DFT results

CrMnFeAs (F-43m)
functional: r2SCAN
magnetic moment: 0.49 μB per atom

Li2CoRh2O6 (C2/m)
functional: r2SCAN+U
magnetic moment: 0.00 μB per atom

La5Ag2Al (I4/mcm)
functional: r2SCAN
magnetic moment: 0.10 μB per atom

Zr2CrSi2 (P4/mbm)
functional: r2SCAN
magnetic moment: 0.00 μB per atom